DFT results

RhNb$_{3}$S$_{6}$ (P$\bar{1}$) by r²SCAN -> L* value 69, a* 3, colour coordinate b* 0.00, metric chroma C*$_{ab}$ 3
RbCrSe2 (R3m) by r²SCAN -> μ$_{0M}$ 0.35 T
TaCo5 (Cmmm) by r²SCAN -> μ$_{0M}$ 1.07 T, spin polarisation at the Fermi level -63 %
Y2CuZn2 (C2/m) by r²SCAN -> elastic constant C$_{11}$ 90.7 GPa, elastic constant C$_{12}$ 60.5 GPa, elastic constant C$_{13}$ 51.5 GPa, elastic constant C$_{22}$ 119 GPa, elastic constant C$_{23}$ 54.6 GPa, elastic constant C$_{33}$ 111 GPa
YCu$_{2}$ScTe$_{4}$ (P2/m) by r²SCAN+rVV10 -> valence-band hole effective mass at an angle of 5° to the reciprocal axis a* 0.16 m_e, hole effective mass along b 0.85 m_e, effective mass of holes at 5° to the c-axis 1.9 m_e
Y$_{3}$Rh$_{3}$Ga (Cmcm) by r²SCAN -> 4p orbital population per Ga atom (occupied states) 2.1, E$_{F}$-referenced center of mass of the occupied Ga 4p partial DOS -3.16 eV
niobium pentafluoride (Pnma) by r²SCAN+rVV10 shifted to the HSE06 gap -> static refractive index n(0) 1.55, optical dielectric constant 2.42, refractive index at a wavelength of 589 nm 1.57, long-wavelength birefringence 0.020, birefringence at a wavelength of 589 nm 0.021, V$_{d}$ 53
Sc$_{4}$Ru$_{3}$Sn (R$\bar{3}$m) by r²SCAN -> real part of the dielectric function at 633 nm -0.63, imaginary dielectric function ε$_{2}$(633 nm) 14
YbRhSn (P$\bar{6}$2m) by r²SCAN -> elastic constant C$_{11}$ 143 GPa, elastic constant C$_{12}$ 91.2 GPa, elastic constant C$_{13}$ 85.7 GPa, elastic constant C$_{33}$ 114 GPa, elastic constant C$_{44}$ 50.5 GPa
C10H17AuCuN6O (P-1) by r²SCAN+rVV10 -> magnetic moment 0.00 Bohr magnetons per atom
SmHoNCl$_{3}$ (C2/m) by r²SCAN+rVV10 -> minimum holmium–nitrogen bond distance d$_{min}$ 2.21 angstrom, minimum samarium–nitrogen bond distance d$_{min}$ 2.34 angstrom, minimum holmium–chlorine bond distance d$_{min}$ 2.73 angstrom, minimum samarium–chlorine bond distance d$_{min}$ 2.81 angstrom
Sc5ZrZn3 (P63/mcm) by r²SCAN -> mean Sc Bader volume 13.7 Å^3, mean Zr Bader volume 21.8 Å^3, mean Zn Bader volume 30.9 Å^3
NaCaCeCl6 (P-31c) by HSE -> theoretical minimum direct band gap 4.85 eV
Bi$_{2}$InSe$_{4}$Cl (C2/m) by r²SCAN+rVV10 -> B$_{0}$ 37 GPa
Y$_{3}$NiIr$_{2}$In$_{3}$ (P$\bar{6}$2m) by r²SCAN -> interband part of Im ε(ω) at a photon energy of 0.5 eV 58, interband part of Im ε(ω) at a photon energy of 0.75 eV 51, interband part of Im ε(ω) at a photon energy of 1 eV 37, interband part of Im ε(ω) at a photon energy of 1.25 eV 28, interband part of Im ε(ω) at a photon energy of 1.5 eV 22, interband part of Im ε(ω) at a photon energy of 2 eV 18
Au$_{4}$Sn$_{2}$BiSb (I4/mmm) by r²SCAN -> 6s orbital population per Bi atom (occupied states) 1.9, E$_{F}$-referenced center of mass of the occupied Bi 6s partial DOS -11.06 eV, 6p orbital population per Bi atom (occupied states) 3.2, E$_{F}$-referenced center of mass of the occupied Bi 6p partial DOS -3.36 eV, 5s orbital population per Sb atom (occupied states) 1.9, E$_{F}$-referenced center of mass of the occupied Sb 5s partial DOS -9.30 eV